According to HSE06, a Si vacancy defect near the (110) Si/SiO2 interface (4.7 Å into Si from interface 1, 4-fold Si-coordinated site) (remark: one site in one model; one charge is only metastable; a nearby site is lower; a lower state of another sort isn't counted; this method missed its lab check) has a transition level above valence band of Si (+2/+1) of -0.24 eV, a transition level below conduction band of Si (+2/+1) of 1.37 eV, a transition level above valence band of amorphous SiO2 (+2/+1) of 3.30 eV, a transition level below conduction band of amorphous SiO2 (+2/+1) of 4.17 eV, a transition level above valence band of Si (+1/0) of -0.17 eV and a transition level below conduction band of Si (+1/0) of 1.30 eV.
At the HISS level, N-vacancy defect near the interface between Si3N4 and Si(111) (z = 2.2 Å into a-Si3N4 (z = 0 at interface 2), bonding neighbors: 3 Si) (remark: one site in one model; the same calculation in HSE06 missed its lab check) shows a transition level above valence band of Si (+1/-1) of 0.48 eV.
At the r2SCAN level, an O vacancy near the interface of Si4O5N2 on Si(001) (2.8 Å into the amorphous Si4O5N2 from interface 1, at a site bonded to 2 Si) (remark: one site in one model; one charge is only metastable; includes a wider rearrangement of the stack; not converged with the cell's size; the same calculation in HSE06 missed its lab check) shows a transition level above valence band of Si (+2/0) of -0.85 eV and a transition level above valence band of Si (+1/0) of -1.02 eV.
According to HISS, a Si dangling bond (backed by two Si and one O) with As in place of the Si near the interface of HfO2/SiO2 on Si(001) (0.6 Å inside the Si from interface 1, where its top (001) surface meets SiO2) (remark: one site in one model; one charge is only metastable; the same calculation in HSE06 missed its lab check) has a transition level above valence band of Si (0/-1) of 1.90 eV, a transition level above valence band of Si (0/-2) of 1.71 eV and a transition level above valence band of Si (-1/-2) of 1.53 eV.
According to HSE06, the •Si≡Si3 defect near the HfO2/Si(001) interface (0.6 Å inside the Si from interface 1, where its top (001) surface meets HfO2) (remark: one site in one model; this method failed its lab check) has a transition level above valence band of Si (0/-1) of 0.85 eV, a transition level below conduction band of Si (0/-1) of 0.27 eV, a transition level above valence band of amorphous HfO2 (0/-1) of 3.03 eV and a transition level below conduction band of amorphous HfO2 (0/-1) of 2.52 eV.
At the HISS level, an O vacancy with added H near the Al2O3/Si(001) interface (0.2 Å into the amorphous Al2O3 from interface 1, the upper (001) face of Si against Al2O3) (remark: one site in one model; a metastable level in HSE06; the same calculation in HSE06 missed its lab check) shows a transition level above valence band of Si (+1/0) of 1.30 eV.
According to TASK, V_O near an interface of Hf0.5Zr0.5O2/SiO2/Si(001) (0.4 Å into the amorphous SiO2 from interface 3, the second interface of SiO2 with Hf0.5Zr0.5O2, at a site bonded to 1 Hf + 1 Si + 1 Zr) (remark: one site in one model; one charge is only metastable; not converged with the cell's size; the same calculation in HSE06 missed its lab check) has a transition level above valence band of Si (+2/0) of -0.43 eV and a transition level above valence band of Si (+1/0) of -1.43 eV.
According to r2SCAN, interstitial H near the interfaces of ZrO2 on an interfacial SiO2 layer on Si(001) (1.0 Å into the Si from interface 1, the upper (001) face of Si against SiO2, bonded to 2 Si at charge +1, bonded to 1 Zr at charge -1) (remark: one site in one model; one charge is only metastable; its depth differs with its charge; the same calculation in HSE06 missed its lab check) has a transition level above valence band of Si (+1/-1) of -0.12 eV.